Computed values

Crystal & Case & Theory & Remark & Result \\
\hline
Si monovacancy near the SiO$_{2}$/Si(001) interface (model 3) & 2.1 Å into Si from interface 1, 4-fold Si-coordinated site & r²SCAN & one site in one model; the defect moves or rebonds away from this site; includes a wider rearrangement of the stack; its rebonding leaves an atom further out short of a bond; the same calculation in HSE06 missed its lab check & Fermi energy relative to the Si VBM at which charge states +1 and 0 are equally stable 0.17 eV; Fermi energy relative to the Si VBM at which charge states 0 and -1 are equally stable 0.44 eV \\
V_Si with 2 H atoms added, near the interface of HfSiO$_{4}$ on Si(001) & interface 1 (HfSiO$_{4}$ on the upper Si(001) face), 3.1 Å into the Si & HISS & one site in one model; one charge is only metastable; includes a wider rearrangement of the stack; the same calculation in HSE06 missed its lab check & Fermi energy relative to the Si VBM at which charge states +2 and 0 are equally stable -0.16 eV; Fermi energy relative to the Si VBM at which charge states +1 and 0 are equally stable -0.30 eV; Fermi energy relative to the Si VBM at which charge states 0 and -1 are equally stable 1.66 eV \\
interstitial H near the Si$_{3}$N$_{4}$/Si(111) interface & z = 0.6 Å into a-Si$_{3}$N$_{4}$ (z = 0 at interface 1), nearest bonded atoms 1 N at q = +1 and 1 Si at q = -1 & r²SCAN & one site in one model; one charge is only metastable; its rebonding leaves an atom further out short of a bond; the same calculation in HSE06 missed its lab check & Fermi energy relative to the Si VBM at which charge states +1 and 0 are equally stable 1.15 eV \\
O vacancy near the interface of an Al$_{2}$O$_{3}$ and SiO$_{2}$ bilayer on Si(001), Al$_{2}$O$_{3}$ outermost & interface 4 (bottom Si(001) face against a-SiO$_{2}$), d = 0.9 Å into the SiO$_{2}$, site bonded to 2 Si atoms & HISS & one site in one model; a metastable level in HSE06; includes a wider rearrangement of the stack; not converged with the cell's size; the same calculation in HSE06 missed its lab check & Fermi energy relative to the Si VBM at which charge states +2 and +1 are equally stable 0.40 eV \\